DFT results

Formula	System	Method	Remark	Mean size of the quadrupole coupling C_Q of ¹¹⁵In (over all) [MHz]	Mean size of the quadrupole coupling C_Q of ¹¹⁵In (over the 11 bonded to 5 O) [MHz]	Mean size of the quadrupole coupling C_Q of ¹¹⁵In (over the 12 bonded to 6 O) [MHz]
amorphous InGaZnO4 quenched at 270 K/ps	24 In atoms, undefected host, quenched structure no. 4	r2SCAN with semicore states	such values missed their lab check, which had only other elements; a learned potential made the glass	218	238	209